First-principles data

* PdSb in P21/m: r2SCAN principal component of the electric field gradient at the palladium site -2.60 ×10²¹ V/m², η_Q(Pd) 0.72, size of the Pd NMR quadrupolar coupling C_Q 41.5 MHz, highest pure quadrupole resonance frequency of palladium 11.5 MHz, principal component of the electric field gradient at the antimony site -6.65 ×10²¹ V/m², η_Q(Sb) 0.13
* KAg3S2 in Fd-3m: r2SCAN valence-band separation E_v1 − E_v2 0.00 eV